Computed values

MgPb2Sn2Se5 [Imm2] was studied in DFT (PBEsol), where its minimum optical phonon frequency ω_min at the Γ point (imaginary modes negative) equals -34.04 cm^-1.
Within r2SCAN+SOC, a (010)-oriented surface of Y6CSe5 [C2/m] (11.9 Å film) is found to have an electron work function of 2.78 eV.
Within vdW-DF-cx, Si substituting for Al in Ca2MnAlO5 [Cm] (1 in 4) is found to have a density of electronic states g(E) within roughly 0.4 eV on either side of the Fermi level of 0.069 states/eV per atom, a DOS spin polarization near EF of 10.35 %, a net spin magnetisation per cell of 16.86 μB and a largest on-site spin moment of 3.673 μB.
A neutral copper-site vacancy (V_Cu) in Pt2NiCuAl2 [R3m] (24-atom cell) was studied in hybrid DFT (HSE06), where its density of electronic states g(E) within roughly 0.4 eV on either side of the Fermi level equals 0.312 states/eV per atom.
Within hybrid DFT (HSE06), bismuth replacing tantalum (Bi_Ta) (site 1 of 2) in Ta2TiSiC4 [P3m1] (1 in 8) is found to have a density of electronic states g(E) within roughly 0.4 eV on either side of the Fermi level of 0.236 states/eV per atom.
Chromium replacing nickel (Cr_Ni) (site 1 of 2) in Ni3GeS4 [I-42m] (1 in 12) was studied in PET-OMat-S (machine-learned potential), where its energy of substitution equals 0.08 eV.
The (11-20) surface of Ir2RhCo3 [P3m1] (7.9 Å film) was studied in SOGGA, where its net magnetization equals 0.88 μB per atom.
A (010)-oriented surface of Ba2SrIn2As4 [C2/m] (8.7 Å film) was studied in hybrid DFT (HSE06), where its electron affinity (EA) equals 3.00 eV.
The (110) surface of Ba2SrSeO6 [Fm-3m] (5.9 Å film) was studied in DFT (PBEsol), where its electron affinity (EA) equals 2.69 eV.
A (010)-oriented surface of MgY3Ir2RhZn2 [Amm2] (12.3 Å film) was studied in r2SCAN+SOC, where its electron work function equals 2.94 eV.
Ga3Al2NP4 [Cm] was studied in PBEsol+D3(BJ), where its direction-averaged hole mass mh (harmonic mean) equals 0.251 m0.
Within DFT (PBEsol), YPtAg2 [I4/mmm] is found to have a theoretical bandgap of 0.00 eV.
Within hybrid DFT (HSE06), In2STe2 [Fdd2] is found to have a theoretical widest band gap in the vicinity of the Fermi level of 1.875 eV and a theoretical energy gap between occupied and unoccupied states of 1.875 eV.
A neutral strontium interstitial (Sr_i) in strontium metatantalate [P4/mmm] (36-atom cell, from the pure elements) was studied in hybrid DFT (HSE06) (remark: doubtful: it includes the strain energy of another functional's geometry), where its E_f equals -1.97 eV.
A (11-20)-oriented surface of Zr6AlO [R-3] (8.4 Å film) was studied in DFT (PBEsol), where its surface formation energy equals 2.05 J m-2.
La2YCu3O6 [C2/m] was studied in SevenNet-0 (machine-learned potential), where its minimum optical phonon frequency ω_min at the Γ point (imaginary modes negative) equals 65.59 cm^-1.